I41/amd WB(001) on C2/m AlNbO4(110)
functional: r2SCAN+rVV10
closest atomic contact across the interface: 1.46 Å
interface dipole (ID): 0.13 eV

tetragonal CuAl2(101)/orthorhombic MgSiN2(100)
functional: r2SCAN+rVV10
closest atomic contact across the interface: 1.85 Å
interface dipole (ID): 0.71 eV